Simulation summary

fragmentation pathway [Si₂H₅Cl]⁺ → SiH₂ClSiH₂ + [H]⁺ (gas phase), parent molecule: chlorodisilane by ωB97M-V//ωB97X-D3(BJ) (remark: not checked against measurements) → dissociation energy at 0 K 7.68 eV
the aqueous cleavage of the Si-O bond of Si(CH3)3-OSiH3 (a cluster model of a low-k organosilicate) by NH2O⁻, 3 further explicit waters, etchant at 1 mol/L, associative path by r2SCAN-D4/SMD//B3LYP-D4 (remark: this method missed its lab check; the change with temperature is unreliable) → log10 of the Eyring rate per bond in s⁻¹ (80 °C, 1 mol/L of etchant) 2.5